Calculated properties

a single W adatom on two layers of pseudomorphic Cu on Ir(111) | r2SCAN+rVV10 (remark: not checked against measurements; the adatom is metastable, as it's lower once it enters or rearranges the surface; it may sink or react before it hops; it's partly embedded in the top layer; the program warned about an electronic state; functionals disagree on its spin; the added element's arrangement is assumed) | barrier for replacement of a surface-layer atom by the adatom (exchange process): 0.112 eV
a single Cu adatom on one layer of pseudomorphic Ru on W(110) | PBEsol (remark: not checked against measurements; the clean slab's structure differs between functionals; the added element's arrangement is assumed) | barrier for replacement of a surface-layer atom by the adatom (exchange process): 1.013 eV
single Ru adatom on Ta(110) with Bi in a quarter of its top layer | r2SCAN+rVV10 (remark: not checked against measurements; the adatom is metastable, as it's lower once it enters or rearranges the surface; it may sink or react before it hops; a lower route may have been missed; probably depends on the cell's size; the added element's arrangement is assumed) | barrier for replacement of a surface-layer atom by the adatom (exchange process): 0.484 eV
one Cu atom adsorbed on two Ag monolayers grown pseudomorphically on Ru(0001) | PBEsol (remark: not checked against measurements; a lower site may have been missed; the adatom is metastable, as it's lower once it enters or rearranges the surface; it may sink or react before it hops; the added element's arrangement is assumed) | barrier for replacement of a surface-layer atom by the adatom (exchange process): 0.805 eV